DFT results

formula  space group  case  method  remark  result  expt.
Fe  #225  -  r2SCAN  doubtful  bulk modulus 315 GPa  Fe (Im-3m): bulk modulus 160 GPa (approximate value)
Rb3Cl2Br  #187  +2.4% uniaxial deformation along [0001]  PBE  -  volume 39.8 Å³/atom  -
GaCu2InO4  #12  -  PBEsol  -  mean distance from the Ga site to its 6 nearest neighbours 2.021 Å  -
ZrTiTa2Si2  Amm2  at 6 GPa  r2SCAN  -  density of states within about 0.2 eV of the Fermi level 0.724 states/eV per atom  -